{"compound": "an O vacancy near the interface of amorphous Al2O3 on amorphous In3GaZn2O8", "system": "0.1 Å into the amorphous In3GaZn2O8 from interface 1, at a site bonded to 1 Al + 1 Ga + 1 In", "method": "HSE", "remark": "one site in one model; one charge is only metastable; a lower structure may be missing; this method missed its lab check; includes rebonding", "vertical CTL (+1 → +2) referenced to the VBM of a-In3GaZn2O8 [eV]": 1.15, "relaxation energy after the vertical transition from charge +1 to +2 [eV]": 2.49, "ΔQ (+2/+1) [amu^½ Å]": 18.9}
{"compound": "a-HfO2/a-In3GaZn2O8 interface with a nearby oxygen vacancy", "system": "2.5 Å into the amorphous In3GaZn2O8 from interface 1, at a site bonded to 3 In + 1 Zn", "method": "HSE", "remark": "one site in one model; a metastable level; the glass itself may hold the carrier; this method missed its lab check", "vertical CTL (0 → +1) referenced to the VBM of a-In3GaZn2O8 [eV]": 1.06, "relaxation energy after the vertical transition from charge 0 to +1 [eV]": 1.07, "ΔQ (+1/0) [amu^½ Å]": 4.7}